Computed values

We ran HSE on zirconium sulfide (ZrS) (I4₁md, #109) and found that its reflectance (589 nm) is 51.27 %, its RI at 589 nm is 3.511, its imaginary refractive index (589 nm) is 2.911, its RI at 193 nm is 2.254 and its imaginary refractive index (193 nm) is 1.907.
We ran rev-vdW-DF2 on CaGe₂P₂ (C2/m, #12) and found that its reflectance (589 nm) is 47.55 %, its RI at 589 nm is 4.866, its imaginary refractive index (589 nm) is 1.644, its RI at 193 nm is 0.642 and its imaginary refractive index (193 nm) is 2.149.
We ran GGA-PBEsol on Ag₂ZnCoTeO₆ (C2, #5) and found that its reflectance (589 nm) is 15.56 %, its RI at 589 nm is 2.257, its imaginary refractive index (589 nm) is 0.290, its RI at 193 nm is 1.707 and its imaginary refractive index (193 nm) is 1.092.
When intermetallic HfTaZr (P3m1, #156) is calculated with r²SCAN (remark: doubtful), the reflectance (589 nm) is 52.99 %, the RI at 589 nm is 3.682, the imaginary refractive index (589 nm) is 3.067, the RI at 193 nm is 1.465 and the imaginary refractive index (193 nm) is 2.131.